Computed values

## 4H-silicon carbide, Fe_i center, 4H polytype, charge 0, spin 1, about C3v symmetry, nucleus: Si with 4 C at 1.81 to 1.89 Å, 3.86 Å from the atom with the most spin, mean of 3 alike
HSE06 results
remark: the isotropic part lacks core polarization
principal ²⁹Si hyperfine value (smallest in size): -11.5 MHz
principal ²⁹Si hyperfine value (middle in size): -11.6 MHz
principal ²⁹Si hyperfine value (largest in size): -14.9 MHz

## α-quartz silica (P3_221), nearest-neighbor As_Si–C_O pair, charge 0, spin 1/2, about C1 symmetry, nucleus: Si with 4 O at 1.60 to 1.64 Å, 2.81 Å from the atom with the most spin
HSE06 results
remark: the isotropic part lacks core polarization
principal ²⁹Si hyperfine value (smallest in size): -42.6 MHz
principal ²⁹Si hyperfine value (middle in size): -42.9 MHz
principal ²⁹Si hyperfine value (largest in size): -53.4 MHz

## diamond cubic silicon (Fd-3m), nearest-neighbor Sb_Si–V_Si pair, charge 0, spin 1/2, about Cs symmetry, nucleus: Si with 4 Si at 2.36 Å, 5.92 Å from the atom with the most spin
HSE06 results
remark: the ground state is unsure; the isotropic part lacks core polarization
principal ²⁹Si hyperfine value (smallest in size): -9.16 MHz
principal ²⁹Si hyperfine value (middle in size): -9.54 MHz
principal ²⁹Si hyperfine value (largest in size): -15.5 MHz

## beta-silicon nitride (P6_3/m), P_Si center, charge -2, spin 1/2, about C1 symmetry, nucleus: Si with 4 N at 1.73 to 1.74 Å, 5.55 Å from the atom with the most spin
HSE06 results
remark: this charge is never the stable one; the isotropic part lacks core polarization
principal ²⁹Si hyperfine value (smallest in size): -5.31 MHz
principal ²⁹Si hyperfine value (middle in size): -5.41 MHz
principal ²⁹Si hyperfine value (largest in size): -5.94 MHz

## sinoite (disilicon dinitride oxide), Fe_Si center, charge +1, spin 3/2, about C1 symmetry, nucleus: Si with 1 O at 1.61 Å and 3 N at 1.71 to 1.76 Å, 3.14 Å from the atom with the most spin
HSE06 results
remark: the ground state is unsure; the isotropic part lacks core polarization
principal ²⁹Si hyperfine value (smallest in size): -8.60 MHz
principal ²⁹Si hyperfine value (middle in size): -8.81 MHz
principal ²⁹Si hyperfine value (largest in size): -11.0 MHz